Relaxed structures from a DFT study of the etch step (*O)2SiF2 + HCl(g) + H2O(g) → (*O)SiClF2 + *OH + H2O(g) (HCl breaking the Si-O back bond, with H2O as the proton's relay) on α-quartz SiO2(0001) with 9.7 geminal silanols per nm²

They can include metastable forms, forms that only their symmetry keeps from distorting, and reference structures, such as a clean host or a free molecule. Many lattices were held, and may come from another functional. Learned potentials proposed many of the starting structures, and made any amorphous part.

A slab (1 Cl, 2 F, 29 H, 83 O and 35 Si atoms), relaxed in r2SCAN+rVV10 with the first 56 atoms held:
150
Lattice="12.8783 0 0 -6.4392 11.153 0 0 0 27.5" pbc="T T F"
O 4.898 0.035 6
H 0.004 0.703 6.009
O 0.299 1.628 6
H 8.283 2.296 6.009
O 8.578 3.221 6
H 3.683 3.89 6.009
O 3.978 4.815 6
H -0.916 5.483 6.009
O -0.621 6.408 6
H 7.363 7.076 6.009
O 7.658 8.001 6
H 2.764 8.669 6.009
O 3.058 9.595 6
H -1.836 10.263 6.009
H 6.634 0.006 6.192
H 2.035 1.599 6.192
H 10.314 3.192 6.192
H 5.714 4.786 6.192
H 1.115 6.379 6.192
H -3.484 7.972 6.192
H 4.794 9.565 6.192
O 7.541 0.274 6.441
O 2.942 1.867 6.441
O -1.658 3.46 6.441
O 6.621 5.053 6.441
O 2.022 6.647 6.441
O -2.578 8.24 6.441
O 5.701 9.833 6.441
Si 4.106 0.968 7.098
Si -0.493 2.562 7.098
Si 7.786 4.155 7.098
Si 3.187 5.748 7.098
Si -1.413 7.341 7.098
Si 6.866 8.935 7.098
Si 2.267 10.528 7.098
O 9.677 0.513 7.697
O 5.077 2.107 7.697
O 0.478 3.7 7.697
O 8.757 5.293 7.697
O 4.157 6.887 7.697
O -0.442 8.48 7.697
O -5.042 10.073 7.697
O -0.869 1.538 8.291
O 7.41 3.131 8.291
O 2.81 4.724 8.291
O -1.789 6.317 8.291
O 6.49 7.911 8.291
O 1.891 9.504 8.291
O -2.709 11.097 8.291
Si 10.744 0.739 8.89
Si 6.144 2.333 8.89
Si 1.545 3.926 8.89
Si -3.054 5.519 8.89
Si 5.225 7.113 8.89
Si 0.625 8.706 8.89
Si -3.974 10.299 8.89
O 6.63 0.903 9.449
O 2.022 2.509 9.496
O 10.301 4.103 9.484
O 5.683 5.694 9.509
O 1.113 7.288 9.478
O -3.489 8.884 9.491
O 4.781 10.472 9.477
O 10.053 1.582 10.086
O 5.478 3.158 10.108
O 0.863 4.764 10.089
O 9.152 6.367 10.104
O 4.521 7.943 10.081
O -0.06 9.534 10.094
O -4.653 11.124 10.095
Si 1.725 1.464 10.694
Si 10.032 3.074 10.702
Si 5.419 4.653 10.72
Si 0.841 6.258 10.692
Si -3.76 7.863 10.716
Si 4.467 9.437 10.677
Si -0.104 11.038 10.666
O 4.866 0.114 11.294
O 0.251 1.635 11.324
O 2.998 9.663 11.309
O 8.594 3.324 11.393
O 3.963 4.821 11.405
O -0.611 6.487 11.361
O 7.678 8.12 11.407
O 7.444 0.141 11.81
O 2.844 1.677 11.85
O -1.696 3.304 11.813
O 6.559 4.895 11.843
O 1.982 6.484 11.814
O -2.616 8.095 11.842
O 5.581 9.652 11.823
Si 2.331 10.621 12.432
Si 4.17 0.993 12.452
Si -0.424 2.562 12.468
Si 7.858 4.221 12.518
Si 3.249 5.772 12.509
Si -1.305 7.408 12.492
Si 6.881 9.007 12.504
O 9.834 0.574 12.902
O 0.703 3.617 12.938
O 5.216 2.067 13.027
O 4.337 6.844 13.014
O -0.248 8.508 13.017
O -5.025 10.2 13.032
O 8.871 5.341 13.097
O 3.764 0.038 13.706
O -0.873 1.722 13.769
O 7.408 3.321 13.784
O 2.754 4.958 13.819
O -1.747 6.535 13.779
O 6.48 8.133 13.795
O 1.908 9.784 13.752
Si 10.737 0.818 14.247
Si -3.981 10.426 14.215
Si 6.15 2.452 14.293
Si 1.559 3.965 14.268
Si -2.952 5.591 14.298
Si 5.255 7.205 14.307
Si 0.706 8.849 14.289
F -3.517 9.059 14.848
O 2.425 2.727 14.902
O -2.297 4.216 14.855
O 4.95 10.645 14.855
O 6.783 1.13 15.02
H -1.33 4.255 15.044
O 6.04 5.968 14.993
O 1.431 7.569 14.961
H 4.513 9.818 15.125
H 7.741 1.205 15.203
H 5.619 5.12 15.232
O 9.779 1.607 15.306
H 9.905 2.576 15.294
H 4.279 3.165 15.276
O 5.238 3.346 15.307
O 0.428 4.5 15.291
H 3.344 7.851 15.276
O 4.301 8.042 15.334
F 1.797 0.082 15.401
H 1.96 2.024 15.373
O -0.224 9.602 15.411
H -0.193 10.583 15.384
O 9.186 6.384 15.524
H 8.219 6.453 15.491
H 1.076 7.214 15.818
H 0.551 5.048 16.105
H -1.444 8.692 16.192
H -2.615 7.526 16.285
O -1.902 8.021 16.776
H -1.127 7.358 17.104
Cl 0.32 6.452 17.534

A slab (2 F, 26 H, 82 O and 35 Si atoms), relaxed in r2SCAN+rVV10 with the first 56 atoms held:
145
Lattice="12.8783 0 0 -6.4392 11.153 0 0 0 27.5" pbc="T T F"
O 4.898 0.035 6
H 0.004 0.703 6.009
O 0.299 1.628 6
H 8.283 2.296 6.009
O 8.578 3.221 6
H 3.683 3.89 6.009
O 3.978 4.815 6
H -0.916 5.483 6.009
O -0.621 6.408 6
H 7.363 7.076 6.009
O 7.658 8.001 6
H 2.764 8.669 6.009
O 3.058 9.595 6
H -1.836 10.263 6.009
H 6.634 0.006 6.192
H 2.035 1.599 6.192
H 10.314 3.192 6.192
H 5.714 4.786 6.192
H 1.115 6.379 6.192
H -3.484 7.972 6.192
H 4.794 9.565 6.192
O 7.541 0.274 6.441
O 2.942 1.867 6.441
O -1.658 3.46 6.441
O 6.621 5.053 6.441
O 2.022 6.647 6.441
O -2.578 8.24 6.441
O 5.701 9.833 6.441
Si 4.106 0.968 7.098
Si -0.493 2.562 7.098
Si 7.786 4.155 7.098
Si 3.187 5.748 7.098
Si -1.413 7.341 7.098
Si 6.866 8.935 7.098
Si 2.267 10.528 7.098
O 9.677 0.513 7.697
O 5.077 2.107 7.697
O 0.478 3.7 7.697
O 8.757 5.293 7.697
O 4.157 6.887 7.697
O -0.442 8.48 7.697
O -5.042 10.073 7.697
O -0.869 1.538 8.291
O 7.41 3.131 8.291
O 2.81 4.724 8.291
O -1.789 6.317 8.291
O 6.49 7.911 8.291
O 1.891 9.504 8.291
O -2.709 11.097 8.291
Si 10.744 0.739 8.89
Si 6.144 2.333 8.89
Si 1.545 3.926 8.89
Si -3.054 5.519 8.89
Si 5.225 7.113 8.89
Si 0.625 8.706 8.89
Si -3.974 10.299 8.89
O 6.643 0.912 9.464
O 2.032 2.519 9.512
O 10.305 4.104 9.492
O 5.699 5.687 9.474
O 1.087 7.286 9.495
O -3.501 8.886 9.501
O 4.8 10.47 9.46
O 10.059 1.571 10.091
O 5.467 3.155 10.102
O 0.844 4.763 10.089
O 9.14 6.366 10.093
O 4.537 7.939 10.091
O -0.064 9.538 10.088
O -4.651 11.141 10.095
Si 1.743 1.476 10.712
Si 10.014 3.065 10.697
Si 5.419 4.658 10.686
Si 0.799 6.255 10.706
Si -3.781 7.856 10.718
Si 4.482 9.444 10.666
Si -0.1 11.037 10.672
O 4.865 0.122 11.285
O 8.551 3.289 11.342
O 3.952 4.851 11.336
O 3.005 9.677 11.267
O 0.285 1.686 11.373
O -0.636 6.485 11.41
O 7.649 8.104 11.398
O 7.435 0.106 11.836
O -1.735 3.283 11.834
O 6.544 4.902 11.819
O 1.947 6.465 11.828
O 5.587 9.674 11.821
O 2.86 1.686 11.874
O -2.652 8.09 11.854
Si 2.33 10.574 12.433
Si 4.185 0.978 12.466
Si -0.459 2.569 12.505
Si 7.857 4.225 12.465
Si 3.251 5.775 12.462
Si -1.356 7.408 12.539
Si 6.878 9.003 12.504
O 9.813 0.539 12.928
O 5.234 2.048 13.049
O 8.922 5.32 12.97
O 4.314 6.859 12.983
O -5.002 10.167 13.039
O 0.59 3.681 13.054
O -0.322 8.525 13.066
O 3.778 0.012 13.706
O 1.955 9.66 13.708
O -0.893 1.698 13.79
O 7.415 3.363 13.76
O 2.819 4.886 13.751
O -1.815 6.543 13.827
O 6.444 8.141 13.792
Si -3.946 10.367 14.224
Si 10.707 0.803 14.269
Si 6.194 2.455 14.29
Si 1.607 3.964 14.267
Si -3.058 5.607 14.298
Si 5.225 7.203 14.285
Si 0.695 8.829 14.304
O -2.351 4.238 14.868
O 6 5.95 14.948
O 1.401 7.475 14.882
F -3.504 9.014 14.869
O 4.906 10.645 14.922
O 6.871 1.17 15.021
O 2.381 2.71 14.951
H -1.399 4.312 15.028
H 0.886 6.687 15.106
H 4.468 9.803 15.141
H 7.831 1.269 15.199
H 1.934 1.899 15.234
H 5.595 5.09 15.178
O 9.76 1.632 15.309
H 9.889 2.603 15.27
H 4.323 3.124 15.29
O 5.271 3.339 15.313
H 7.935 6.256 15.309
H 3.308 7.807 15.257
O 4.26 8.007 15.331
F 1.819 0.075 15.379
O 0.673 4.74 15.39
O 8.895 6.237 15.447
H -0.029 10.603 15.418
O -0.041 9.631 15.486
H 0.969 4.676 16.303
